We ran r²SCAN on the (100) surface of MgCu2SiSe4 (space group I-42m) (11.3 Å film) and found that its valence band maximum below the vacuum level is 5.93 eV.
We ran r²SCAN on the (0 1 0) surface plane of FeBi2F8 (space group C2/m, monoclinic) (d_slab = 3.7 Å) and found that its valence band maximum below the vacuum level is 4.38 eV.